When Ti₃Co₂RuSi₃ in Amm2 is calculated with hybrid DFT (HSE06) (remark: doubtful: it includes the strain energy of another functional's geometry), the alloy formation enthalpy from the P6̄2m parent compounds TiCoSi and TiRuSi is 6.828 meV/atom.
We ran DFT (PBEsol) on MgSc₂Zn in Fm3̄m and found that its wavenumber of the lowest-lying optical phonon at the Brillouin zone centre (negative if imaginary) is 129.3 1/cm.
When Nb₃V₃Mo₆Si₄ in P1 is calculated with DFT (LDA), the calculated energy band gap is 0.00 eV.
We ran hybrid DFT (HSE06) on a (10-10) film of Sc₃Ga (t ≈ 11 Å, outermost Sc atoms replaced with Fe) and found that its work function is 3.96 eV.
We ran HSEsol on In(Mg) in Mg₂MoPd₉ in P4/mmm (substitution level 1/8) and found that its density of states within about 0.4 eV of the Fermi energy is 0.427 states/eV per atom.
When Ba₂Zn₂O₂SeTe in P3m1 is calculated with SevenNet-l3i5 (machine-learned potential) (remark: without LO-TO splitting), the highest-frequency Γ mode without LO–TO splitting is 512 1/cm.
When Li₄CaSb₂ in R3̄m is calculated with DFT (PBEsol), the volume is 21.2 Å^3/atom.
We ran SevenNet-l3i5 (machine-learned potential) on Ni₂AuZn in P4/mmm and found that its elastic constant C44 is 59.55 GPa, its Voigt-Reuss-Hill Poisson ratio ν_VRH is 0.366, its v_L (polycrystal) is 4.133 km s⁻¹, its polycrystalline shear wave velocity is 1.902 km s⁻¹ and its Θ_D (elastic) is 268.2 K.
When Mg₇BiTe₈ in P4̄m2 (two widely spaced dopants) is calculated with WC (remark: doubtful: the moment doesn't fit the electron count, so bands are partly filled on this k-mesh), the net spin magnetization integrated over the cell is 1.768 Bohr magnetons and the largest single-site spin moment (m_max) is 0.487 Bohr magnetons.
We ran hybrid DFT (HSE06) on La₄Ag₂O in I4/mmm and found that its calculated energy band gap is 0.00 eV.
We ran SOGGA on Cd substituting for Al (site 2 of 3) in ScGa3Al3N7 in Cm (1 in 9) and found that its net spin magnetization integrated over the cell is 0.999 Bohr magnetons and its largest single-site spin moment (m_max) is 0.259 Bohr magnetons.
When Rb4In4PoTe3 in Cm is calculated with DFT (r2SCAN), the alloy formation enthalpy from the Cmcm parent compounds RbInPo and RbInTe is 1.344 meV/atom.
We ran BEEF-vdW on a Sc₅SnBi₄(110) slab in I4/m (t_film = 13.2 Å) and found that its work function is 4.53 eV.
We ran rVV10 on a neutral Sb-on-Se antisite in Sb6S2Se2Te5 in P-1 (30-atom cell) and found that its average displacement of first-nearest-neighbor atoms away from the defect site is 0.022 Å and its largest atomic shift in the host crystal is 0.379 Å.
When Zn substituting for Mg in Mg2TaPt3 in P4/mmm (1 in 8) is calculated with DFT (PBEsol), the substitution energy E_sub is 0.38 eV.
We ran DFT (PBEsol) on the (010) surface of CsLiCd3O4 in Cm (7.5 Å film) and found that its E_vac − E_CBM is 3.50 eV.
When Alᵢ (q = 0) in Ag₁₂InAl₃ in P4/mmm (32-atom supercell, referenced to the pure elements) is calculated with PET-OMAD-S (machine-learned potential), the ΔE_f is 2.30 eV.
When the (010) surface of LiMgInO3 in Imm2 (10.7 Å film) is calculated with DFT (PBEsol), the E_vac − E_CBM is 3.18 eV.
When Ce(La) (16-fold site) in La₃Ir₇Pt₂ in C2/m (substitution level 1/9) is calculated with HSE12s, the density of states within about 0.4 eV of the Fermi energy is 0.551 states/eV per atom.
When Ti₃Pt₂PdZn₂Al in Amm2 is calculated with DFT (PBEsol), the volume is 14.7 Å^3/atom.
We ran DFT (r2SCAN) on Hᵢ (q = 0) in Pd₂AuIn in P4/mmm (32-atom supercell) and found that its density of states within about 0.4 eV of the Fermi energy is 0.200 states/eV per atom.
When Ti(Al) (q = 0) in Ti₂Al in P6̄2m (in the aluminum-rich limit, using a cell of 36 atoms) is calculated with SevenNet-l3i5 (machine-learned potential), the ΔE_f is 0.56 eV.
When Cr(Pt) (site 1 of 3) in tetragonal Pt₃Al in P4/mbm (substitution level 1/24) is calculated with DFT (r2SCAN), the density of states within about 0.4 eV of the Fermi energy is 0.501 states/eV per atom, the spin polarisation near the Fermi level is 8.78 %, the net spin magnetization integrated over the cell is 3.224 Bohr magnetons and the largest single-site spin moment (m_max) is 3.352 Bohr magnetons.
When a CaMg₂P₂O₈(101̄1) slab in P3̄ (t_film = 3.8 Å) is calculated with DFT (r2SCAN), the E_vac − E_CBM is 2.14 eV.
When the (100) surface of Ba2CdB2O6 in C2/m (12.7 Å film) is calculated with DFT (r2SCAN), the E_vac − E_CBM is 1.08 eV.
When the (010) surface of Mg2GeSiO6 in P21/c (5.0 Å film) is calculated with hybrid DFT (HSE06), the E_vac − E_CBM is 2.69 eV.
We ran DFT (PBEsol) on Sc4Al4SO11 in P1 (close pair) (remark: doubtful: the cell isn't fully relaxed) and found that its calculated largest spacing between adjacent energy levels near the Fermi level is 3.307 eV and its calculated electronic gap between occupied and empty levels is 3.307 eV.
When the (11-20) surface of KPtF6 in R-3 (3.7 Å film) is calculated with DFT (LDA), the work function is 8.12 eV.
When Ag₆SiGeTe₈ in Pm is calculated with SG4, the calculated energy band gap is 0.00 eV.
We ran DFT (PBEsol) on the (010) surface of K2HSBr in P21/m (12.0 Å film) and found that its valence band maximum below the vacuum level is 4.85 eV.
When a neutral N vacancy (next to 6 Nb) in ZrNb3N4 in P-6m2 (32-atom cell, from the pure elements) is calculated with r2SCAN+SOC, the ΔE_f is 3.33 eV.
When the (101) surface of Sc3Mo4 in I4/mmm (9.4 Å film) is calculated with PET-OMAD-S (machine-learned potential), the surface energy per unit area is 2.07 J/m².